Nb7Ta [No. 139]
functional: DFT (r2SCAN)
unit-cell parameter a: 4.667 Å
c-axis length: 13.23 Å